DFT results

Crystal; Symmetry; Theory; Bulk modulus [GPa]
CdLi2Se2SnTe2; Fmm2, #42; GGA-PBEsol; 30
Pt3Au6Zn2Hg; Cmm2; PET-OMat-S (machine-learned potential); 135
LiInS2; I41/amd; GGA-PBEsol; 54
Pd3Pt5; R-3m, #166; PET-MAD-S 1.6 (machine-learned potential); 200